DFT results

γ-TiH (space group No. 131) | DFT (r2SCAN) | shear elastic modulus 44 GPa | Young's modulus 119 GPa
NaCdAs (space group P4/nmm) | DFT (r2SCAN) | shear elastic modulus 19 GPa | Young's modulus 49 GPa